Computed values

crystal & symmetry & system & measured & method & remark & result \\
\hline
Bi2Cs3 & C2/c & - & - & revPBE & - & near-Fermi-level density of states (DOS, window half-width ≈ 0.2 eV) 1.178 states/eV per atom \\
CsCl-type LuMg & - & - & - & PBEsol & - & near-Fermi-level density of states (DOS, window half-width ≈ 0.2 eV) 1.121 states/eV per atom; Fermi velocity averaged over the Fermi surface 3.817 10⁵ m/s \\
PtSSe & C2/m & +4.5% biaxial strain parallel to (010), zero out-of-plane strain & - & LDA & doubtful: the result may owe much to the strain of another method's geometry & near-Fermi-level density of states (DOS, window half-width ≈ 0.2 eV) 0.145 states/eV per atom \\
FeNi & R-3m & +1.5% (0001) biaxial strain & unstrained Fe0.5Ni0.5 (alloy, Fm-3m): ordered moment = 2.54 μB (single crystal, for Fe, 300 K, disordered, neutron scattering) & PBE & - & near-Fermi-level density of states (DOS, window half-width ≈ 0.2 eV) 0.902 states/eV per atom; Fermi velocity averaged over the Fermi surface 3.431 10⁵ m/s; spin polarisation near the Fermi level -57.87 %; maximum atom-resolved spin moment 2.510 μB \\
GeNV3 & Cmcm & - & - & PBEsol & - & near-Fermi-level density of states (DOS, window half-width ≈ 0.2 eV) 0.764 states/eV per atom \\
Co5Ru & P2/m & - & - & PBE & - & near-Fermi-level density of states (DOS, window half-width ≈ 0.2 eV) 1.409 states/eV per atom; spin polarisation near the Fermi level -44.32 %; maximum atom-resolved spin moment 1.737 μB \\
N2RuTa & P-6m2 & - & - & PBEsol & - & near-Fermi-level density of states (DOS, window half-width ≈ 0.2 eV) 0.890 states/eV per atom; Fermi velocity averaged over the Fermi surface 2.600 10⁵ m/s \\
RuBiFe2O6 & R3 & - & - & PBEsol & doubtful & near-Fermi-level density of states (DOS, window half-width ≈ 0.2 eV) 0.537 states/eV per atom; spin polarisation near the Fermi level -81.03 %; maximum atom-resolved spin moment 3.551 μB \\